Calculated properties

Q: What does PET-OMAD-S (machine-learned potential) give for the (0001) surface of corundum-type In2O3 [R-3c] (9.8 Å film)?
A: The surface energy is 1.20 J/m².

Q: What does DFT-PBE give for the (010) surface of Na2MnCl4 [Pbam] (12.0 Å film)?
A: The CBM depth below vacuum is 3.56 eV.

Task: estimate the DFT (LDA) result for rhombohedral GaAlO3(0001) surface [R-3] (17.7 Å slab).
Answer: VBM depth below vacuum 7.03 eV

Q: What does DFT (LDA) give for an isolated sheet of trigonal ReSSe [P-3m1] (layer number N = 1)?
A: The work function Φ is 4.54 eV.

Q: What does DFT-PBEsol give for ScZrRu3Ni3 [P-4m2]?
A: The lattice parameter a is 3.842 Å and the c is 7.403 Å.

Task: estimate the DFT-r2SCAN result for trigonal PbSiGe2(11-20) surface [P3m1] (4.2 Å slab) (remark: doubtful: it includes the strain energy of another functional's geometry).
Answer: surface energy 0.66 J/m²

Q: What does DFT-PBEsol give for orthorhombic ordered InP0.5As0.5 [Pmn2_1] (remark: doubtful: the gap is so narrow that the bands may be crossed or inverted)?
A: The computed Eg is 0.03 eV.

Q: What does RPBE give for tetragonal HfCo2Si2(1 0 0) surface [I4/mmm] (7.4 Å slab)?
A: The mean density of states in a window of roughly ±0.2 eV centred on EF is 0.959 states/eV per atom.

Task: estimate the MACE-MPA-0 (machine-learned potential) result for the neutral silicon self-interstitial (Si_i) in open-framework elemental silicon (Si24) [Cmcm] (36 atoms per supercell, pure elements as reference).
Answer: defect formation enthalpy ΔHf 1.46 eV

Q: What does DFT-PBE give for tetragonal Ag2Y3(1 0 0) surface [P4/mbm] (4.2 Å slab)?
A: The average nearest-neighbor distance ⟨dNN⟩ is 2.997 Å, the slab thickness between the outermost nuclei is 2.395 Å and the shortest interatomic distance d_min is 2.966 Å.

Q: What does PET-OMat-S+D3(BJ) (machine-learned potential) give for monoclinic ZrHfP2Cl2 [Pm] (remark: without LO-TO splitting)?
A: The highest phonon wavenumber at q = 0 (without LO–TO splitting) is 356 cm⁻¹.

Task: estimate the DFT-PBEsol result for tetragonal Pd2CaAs2(1 0 0) surface [I4/mmm] (6.4 Å slab).
Answer: average nearest-neighbor distance ⟨dNN⟩ 2.571 Å, slab thickness between the outermost nuclei 4.705 Å and shortest interatomic distance d_min 2.429 Å

Task: estimate the MACE-MPA-0 (machine-learned potential) result for orthorhombic NbRuO4(1 0 0) surface [Cmmm] (6.5 Å slab).
Answer: surface energy 0.87 J/m²

Q: What does SCAN give for a thin (111)-oriented layer of metallic rhodium (≈11 Å thick, Rh → Au substitution at the outermost Rh sites)?
A: The work function Φ is 5.32 eV.

Q: What does r2SCAN+D3(BJ) give for As substituting for Se in HfZrS2Se2 [P-3m1] (1 in 8)?
A: The ΔE_sub is 2.34 eV.

Q: What does DFT-PBE give for the neutral nitrogen self-interstitial (N_i) in trigonal InScYN3 [P3m1] (24 atoms per supercell, pure elements as reference) (remark: doubtful: it includes the strain energy of another functional's geometry)?
A: The defect formation enthalpy ΔHf is 3.31 eV.